Simulation summary

* Ti2In5 in P4/mbm, Ta substituting for Ti, 1 in 8: DFT (PBEsol) DOS within ~0.4 eV of EF 0.618 states/eV per atom
* InAlS2 (indium aluminum sulfide) in I4/mcm, neutral S vacancy (VS), simulation box of 32 atoms: DFT (r2SCAN) DOS within ~0.4 eV of EF 0.080 states/eV per atom
* CGaTa2 MAX phase, Pb dopant on a Ta site (PbTa), 1/16 substitution: HSEsol DOS within ~0.4 eV of EF 0.298 states/eV per atom
* IrCoZn intermetallic in I4mm, Fe dopant on a Co site (FeCo), 1/9 substitution: DFT (r2SCAN) DOS within ~0.4 eV of EF 0.690 states/eV per atom, spin polarization around the Fermi energy -14.06 %, cell spin magnetic moment 21.18 Bohr magnetons, max. atomic spin moment ms 2.820 Bohr magnetons
* C2Ge3Si3Sn2 in C2: DFT (PBEsol) DOS within ~0.4 eV of EF 0.125 states/eV per atom
* Co2Al5 intermetallic in P6_3/mmc, Ti dopant on an Al site (TiAl) (next to 6 Al and 6 Co), 1/20 substitution: TM DOS within ~0.4 eV of EF 0.311 states/eV per atom
* Ti5Ta5W2 intermetallic in C2/m, neutral W antisite on the Ta site (WTa) (site 3 of 3), simulation box of 36 atoms: HISS DOS within ~0.4 eV of EF 0.869 states/eV per atom
* ScPt5Pd2 intermetallic in I4/mmm, neutral Pt antisite on the Pd site (PtPd), simulation box of 32 atoms: DFT (PBEsol) (remark: doubtful: it relaxed to a cell whose proportions differ from the given one's by over 8%) DOS within ~0.4 eV of EF 0.889 states/eV per atom